First-principles data

Q: What does HSE06 hybrid DFT give for Co on Si's site in diamond cubic Si [Fd-3m] (charge 0, spin 1/2, about C3v symmetry, nucleus: Si with 4 Si at 2.36 to 2.38 Å, 5.92 Å from the atom with the most spin, mean of 6 alike) (remark: not fully relaxed; may be spin-contaminated; the isotropic part lacks core polarization)?
A: The ²⁹Si Fermi contact term is 4.37 MHz and the silicon-29 dipolar hyperfine coupling constant (A∥ − A_iso)/2 is 2.79 MHz.